Calculated properties

hydroxylated hexagonal La2O3(0001), with 10.0 OH per nm², surface O atom (bonded to H and 2 La, and to In of the adsorbate; donating an H bond to O; 0.2 Å above the adsorbate-free surface's top heavy atom) beside the adsorbed product of the step O-H* + InMe3 → O-InMe2* + CH4, coverage 0.83 per nm²
functional: r2SCAN on r2SCAN+rVV10 geometries
remark: one of several forms of this termination; the surface is metastable, as it has a lower form; the product may have lower forms
ground-state Bader charge of O: -1.38 e

AlN(10-10) surface with every topmost Al capped by one OH and every topmost N by one H, surface O atom (bonded to H and Al, and to Al of the adsorbate; donating an H bond to O; level with the adsorbate-free surface's top heavy atom) beside intact adsorbed AlMe2Cl, adsorbed at a surface density of 1.08 × 10¹⁴ per cm²
functional: r2SCAN on r2SCAN+rVV10 geometries
remark: the surface is metastable, as it has a lower form
ground-state Bader charge of O: -1.58 e
Q_Bader of O (final state, incl. core-hole charge): -0.93 e

monoclinic HfO2, complex of a lanthanum-on-hafnium substitution and a carbon-on-oxygen substitution (La_{Hf}–C_{O}), q = +3, 3-fold coordinated O site, host O–Hf bond lengths 2.04–2.14 Å
functional: r2SCAN meta-GGA
O Bader charge (mean of 3 atoms, 2.9 Å from defect centre): -1.30 e
Bader charge of one O atom 3.3 Å from the defect center: -1.28 e
Bader charge of one O atom 3.5 Å from the defect center: -1.34 e
O Bader charge (mean of 2 atoms, 3.7 Å from defect centre): -1.33 e
O Bader charge (mean of 2 atoms, 4.0 Å from defect centre): -1.35 e
Bader charge of one O atom 4.5 Å from the defect center: -1.31 e

β-Ga2O3 (C2/m), S on O's site next to Zn on Ga's site, charge -1, on the O site with 3 Ga at 1.84 to 1.94 Å and the Ga site with 4 O at 1.84 to 1.87 Å
functional: r2SCAN meta-GGA
Bader charge of one O atom 4.4 Å from the defect center: -1.31 e

α-Al2O3 (R-3c, No. 167), complex of a hafnium-on-aluminum substitution and a fluorine-on-oxygen substitution (Hf_{Al}–F_{O}), net charge 0 e
functional: r2SCAN meta-GGA
Bader charge of one O atom 3.5 Å from the defect center: -1.67 e
Bader charge of one Al atom 3.8 Å from the defect center: 2.50 e

ZnO(10-10) (wurtzite), hydroxylated, with 3.0 terminal OH/nm², 3.0 bridging OH/nm² and 3.0 H2O/nm², O atom (in C5HF6O2; bonded to C) of reacted hexafluoroacetylacetone (enol) (split into C5HF6O2 (on Zn) and H (on O)), adsorbed at a surface density of 0.75 × 10¹⁴ per cm²
functional: r2SCAN on r2SCAN+rVV10 geometries
remark: other products may be lower
ground-state Bader charge of O: -1.19 e
Q_Bader of O (final state, incl. core-hole charge): -0.73 e
increase in the adsorbate's Bader electron population with the core hole (an overestimate of the charge transfer): 0.15

V2AlC (P63/mmc, No. 194), migration of the oxygen interstitial, at the highest saddle for 3D diffusion, O coordinated by 6 V, host C displaced off lattice sites
functional: r2SCAN meta-GGA
QTAIM atomic charge q(O): -1.37 e
volume of the O atom's Bader basin: 8.5 Å³

monoclinic HfO2(010) between TiN(001) electrodes with 7.5 more O per nm², O atom (bonded to 3 Hf at 2.06 to 2.17 Å; 2.7 Å from the defect's centre; 4.7 Å into the monoclinic HfO2(010) from the electrode's outer plane) at Ti on Hf's site (2.9 Å into the monoclinic HfO2(010) from the electrode's outer plane) in a stack
functional: r2SCAN meta-GGA
remark: one small model of the interface
ground-state Bader charge of O: -1.35 e
electron gain on the core-hole atom in bands within about 1 eV of the Fermi level: 0.00

m-ZrO2, complex of a silicon-on-zirconium substitution and a chlorine-on-oxygen substitution (Si_{Zr}–Cl_{O}), q = -1, 3-fold coordinated O site, host O–Zr bond lengths 2.05–2.16 Å
functional: r2SCAN meta-GGA
Bader charge of one O atom 3.7 Å from the defect center: -1.35 e
Bader charge of one O atom 4.1 Å from the defect center: -1.35 e
Bader charge of one Zr atom 4.1 Å from the defect center: 2.67 e
Bader charge of one O atom 4.2 Å from the defect center: -1.29 e

bare TiN(100), O atom (in C3H7O; bonded to C, and to Ti of the surface) of the adsorbed product of the step Ti(OiPr)4 → Ti(OiPr)3* + OiPr*, coverage 0.86 per nm²
functional: r2SCAN on r2SCAN+rVV10 geometries
remark: not fully relaxed in its magnetic state; the product may have lower forms
ground-state Bader charge of O: -1.21 e

α-quartz GeO2, complex of a vacancy on the oxygen sublattice and a fluorine-on-oxygen substitution (V_{O}–F_{O}), net charge +1 e
functional: r2SCAN meta-GGA
Bader charge of one O atom 4.4 Å from the defect center: -1.25 e
Bader charge of one Ge atom 4.4 Å from the defect center: 2.49 e
O Bader charge (mean of 2 atoms, 4.5 Å from defect centre): -1.26 e
Bader charge of one Ge atom 4.5 Å from the defect center: 2.50 e
Bader charge of one O atom 5.2 Å from the defect center: -1.25 e

silanol-terminated SiO2 (α-cristobalite, (101) face) with 4.9 single ≡Si–OH sites per nm², O atom (in C2H5OSb; bonded to C and Sb) of the adsorbed product of the step O-Sb(OEt)2* + H → O-Sb(OEt)* + EtOH (earlier: Sb(OEt)3 binds at O-H and loses OEt as EtOH), adsorbed at a surface density of 0.61 × 10¹⁴ per cm²
functional: r2SCAN on r2SCAN+rVV10 geometries
remark: the product may have lower forms
ground-state Bader charge of O: -1.17 e

an extra O atom in amorphous W39Si23N38, in one cell, at the highest saddle of the easiest endless path, with nearby atoms Si 1.70, Si 1.76, Si 1.83, W 2.42 Å away
functional: r2SCAN meta-GGA
remark: a learned potential made the glass
atoms-in-molecules (AIM) net charge on the O atom: -1.71 e
estimated partial volume per O atom: 10.8 Å³
maximum host-atom displacement (Si atom): 0.47 Å

zircon (ZrSiO4), zirconium–oxygen divacancy (V_{Zr}–V_{O}), net charge 0 e
functional: r2SCAN meta-GGA
2-atom average QTAIM charge for the lower-valued of 2 kinds of O site 3.3 Å from the defect centre: -1.48 e
q_Bader(O) for one atom 3.3 Å from the defect center (higher of 2 distinct values at this distance): -1.41 e
Bader charge of one Si atom 3.3 Å from the defect center: 3.18 e
O Bader charge (mean of 2 atoms, 3.4 Å from defect centre): -1.48 e
Bader charge of one Si atom 3.5 Å from the defect center: 3.16 e
Bader charge of one O atom 3.5 Å from the defect center: -1.52 e

HfZrO4 (Pc), La on Hf's site next to Ta on Hf's site, polar orthorhombic phase, Hf and Zr in alternate (001) planes, charge -2
functional: r2SCAN meta-GGA
remark: the ground state's spin is unsure
Bader charge of one O atom 1.3 Å from the defect center: -1.31 e
Bader charge of one O atom 1.9 Å from the defect center: -1.32 e
Bader charge of one O atom 2.4 Å from the defect center: -1.29 e
Bader charge of one O atom 2.8 Å from the defect center: -1.32 e
Bader charge of one O atom 2.9 Å from the defect center: -1.33 e
Bader charge of one Zr atom 2.9 Å from the defect center: 2.42 e

clean anatase TiO2(101) surface, O atom (in C9H21O3Ti; bonded to C and Ti) of the adsorbed product of the step Ti(OiPr)4 → Ti(OiPr)3* + OiPr*, adsorbed at a surface density of 0.86 × 10¹⁴ per cm²
functional: r2SCAN on r2SCAN+rVV10 geometries
remark: the product may have lower forms
ground-state Bader charge of O: -1.13 e
Q_Bader of O (final state, incl. core-hole charge): -0.69 e
increase in the adsorbate's Bader electron population with the core hole (an overestimate of the charge transfer): 0.29